{"compound": "Co₄VHf", "space_group": "#216", "system": "Sc_{Hf}, 1 in 4", "method": "PBEsol", "density of states within about 0.4 eV of the Fermi level [states/eV per atom]": 1.601, "spin polarisation near the Fermi level [%]": -12.98, "largest spin moment on one atom [μB]": 0.424}
{"compound": "AlSr", "system": "film, in (101̄0) orientation,, about 12 Å thick, with In for the outermost Al", "method": "HSE06", "calculated band gap [eV]": 0.0}
{"compound": "Ca₃SrO₄", "space_group": "#221", "system": "Rb_{Sr}, 1 in 8", "method": "r2SCAN", "lattice constant a [Å]": 4.911, "mean distance from the doped site to its 6 nearest neighbours [Å]": 2.559, "change in volume per atom [%]": 0.591}
{"compound": "NiCoFeMn(112̄0) surface", "space_group": "#156", "system": "7.3 Å film", "method": "BEEF-vdW", "remark": "doubtful", "calculated band gap [eV]": 0.0}
{"compound": "Rh₃MgCa₂", "system": "film, in (101̄0) orientation,, about 10 Å thick (on the ordered crystal's own axes), with Ba for the outermost Ca", "method": "HISS", "density of states within about 0.2 eV of the Fermi level [states/eV per atom]": 0.469}
{"compound": "Al₃AgCu₃", "space_group": "#1", "method": "r2SCAN", "mean distance from Cu to its 12 nearest neighbours [Å]": 2.684}
{"compound": "In₃ScS₆(010) surface", "space_group": "#11", "system": "5.7 Å film", "method": "LDA", "calculated band gap [eV]": 1.0}
{"compound": "Ga₄Au₂Sc₃", "space_group": "#12", "system": "Zn_{Ga} (next to 1 Au and 2 Ga), 1 in 16", "method": "HSE06", "density of states within about 0.4 eV of the Fermi level [states/eV per atom]": 0.345}